Computed values

Compound, Space group, Case, Method, Surface energy per unit area [J m-2]
HfTaC2 (11-20), R-3m, film 6.4 angstroms in thickness, DFT (PBEsol), 3.8